DFT results

- Si₀.₅Ge₀.₅(100) with Si–OH and Ge–H on every dimer, alternating between the two sides of the row, etch step (*Ge)(*GeH)(*Si)Si(OH) + HBr(g) → (*Ge)(*GeH)(*Si)SiBr + H2O(g) (HBr replacing OH), target Si bound before the step to O at 1.66 Å, another Si at 2.36 Å and two Ge neighbours at 2.40 and 2.47 Å, 1.66 Å bond severed, in-plane cell area 1.22 nm²: transition-state theory on rev-vdW-DF2//r2SCAN+rVV10 (remark: r2SCAN+rVV10 missed its lab check on barriers; one random arrangement of the alloy) log₁₀ of the barrier-crossing rate (s⁻¹ per free site) from the gas phase at 25 °C and 1 Torr -2.0, log₁₀ of the barrier-crossing rate (s⁻¹ per free site) from the gas phase at 250 °C and 1 Torr -0.3, log₁₀ of the barrier-crossing rate (s⁻¹ per free site) from the gas phase at 600 °C and 1 Torr 0.7, decadic logarithm of the barrier-crossing rate constant in s⁻¹ from the adsorbed state at 25 °C 1.1, decadic logarithm of the barrier-crossing rate constant in s⁻¹ from the adsorbed state at 250 °C 5.8, decadic logarithm of the barrier-crossing rate constant in s⁻¹ from the adsorbed state at 600 °C 8.4
- Si(111), with one H on each top Si atom, etch step (*Si)GeI3 + HF(g) → *SiH + GeI3F(g) (HF breaking the last Ge-Si back bond), 1.15 nm² cell: transition-state theory on HSE06-D3(BJ)//r2SCAN+rVV10 with a CCSD(T) cluster correction (remark: r2SCAN+rVV10 missed its lab check on barriers) log10 r (r in s⁻¹ per free site) from the gas phase at 1 Torr, 25 °C -39.8, log10 r (r in s⁻¹ per free site) from the gas phase at 1 Torr, 250 °C -21.5, log10 r (r in s⁻¹ per free site) from the gas phase at 1 Torr, 600 °C -11.6, common logarithm of the elementary-step rate constant in s⁻¹ at 25 °C, referenced to the adsorbed state -33.6, common logarithm of the elementary-step rate constant in s⁻¹ at 250 °C, referenced to the adsorbed state -14.2
- F-terminated α-cristobalite SiO₂(101) (4.9 F nm⁻²), etch step (*O)SiF3 + HCl(g) → *OH + SiClF3(g) (HCl breaking the last Si-O back bond; once the site has reacted with 2 HF), A_cell = 1.63 nm²: transition-state theory on RPBE//r2SCAN+rVV10 (remark: r2SCAN+rVV10 missed its lab check on barriers) log₁₀ of the barrier-crossing rate (s⁻¹ per free site) from the gas phase at 25 °C and 1 Torr -28.6, log₁₀ of the barrier-crossing rate (s⁻¹ per free site) from the gas phase at 250 °C and 1 Torr -15.6, log₁₀ of the barrier-crossing rate (s⁻¹ per free site) from the gas phase at 600 °C and 1 Torr -8.6